Calculations on a Cu₈Ag(0001) slab in R3̄ (6.3 Å film) with BLYP yield a mean density of states in a window of roughly ±0.2 eV centred on EF of 0.270 states/eV per atom.

With mTASK, we obtain for GaAg₂AuLa₄ in R3̄m a mean density of states in a window of roughly ±0.2 eV centred on EF of 0.525 states/eV per atom.

With GGA-PBEsol, we obtain for AlWTi₂ in Fm3̄m (remark: doubtful: the average over energy may be far from the value at the Fermi level itself, and can even change the other way) a mean density of states in a window of roughly ±0.2 eV centred on EF of 0.697 states/eV per atom.

With BEEF-vdW, we obtain for InBSb2 in P3m1 a mean density of states in a window of roughly ±0.2 eV centred on EF of 0.279 states/eV per atom and an average band velocity magnitude at EF of 4.182 10⁵ m/s.

With r²SCAN, we obtain for a slab cut parallel to the (110) plane of Cu₅Mg (about 10 Å thick ({311} on the underlying cubic axes), with Au for the outermost Cu) a mean density of states in a window of roughly ±0.2 eV centred on EF of 0.261 states/eV per atom.

With OFR2, we obtain for Sn₄Co in P4/nbm a mean density of states in a window of roughly ±0.2 eV centred on EF of 0.424 states/eV per atom.

With LDA, we obtain for CuPd₂Mg in Fm3̄m a mean density of states in a window of roughly ±0.2 eV centred on EF of 0.181 states/eV per atom and an average band velocity magnitude at EF of 9.525 10⁵ m/s.

With r²SCAN, we obtain for the (010) surface of Hf2IrPd in Cmcm (9.6 Å film) a mean density of states in a window of roughly ±0.2 eV centred on EF of 0.814 states/eV per atom.

Calculations on a Sn₃CuAuCo(101̄0) slab in P3̄m1 (3.5 Å film) with LDA yield a mean density of states in a window of roughly ±0.2 eV centred on EF of 0.875 states/eV per atom.

Calculations on InPt₅ in Cmmm with r²SCAN yield a mean density of states in a window of roughly ±0.2 eV centred on EF of 0.882 states/eV per atom.

With HSE, we obtain for Zr₂ScN₃ in P3̄m1 a mean density of states in a window of roughly ±0.2 eV centred on EF of 0.221 states/eV per atom.

With SOGGA, we obtain for ordered ZrSb₀.₅As₀.₂₅P₀.₂₅ in P3̄m1 a mean density of states in a window of roughly ±0.2 eV centred on EF of 0.243 states/eV per atom.

Calculations on the (111) surface of Ti3Sb in Pm-3m (4.7 Å film) with LDA (VWN)+SOC yield a mean density of states in a window of roughly ±0.2 eV centred on EF of 1.620 states/eV per atom.

Calculations on a (110) film of Ti5Ru3 (about 9 Å thick, with Fe for the outermost Ru) with r²SCAN yield a mean density of states in a window of roughly ±0.2 eV centred on EF of 0.692 states/eV per atom.

With GGA-PBEsol, we obtain for a GaZr₂N(112̄0) slab in R3m (4.8 Å film) a mean density of states in a window of roughly ±0.2 eV centred on EF of 0.648 states/eV per atom.

Calculations on Cu₂AuY₃Mg₃ in P6̄2m with HSE12 yield a mean density of states in a window of roughly ±0.2 eV centred on EF of 0.660 states/eV per atom.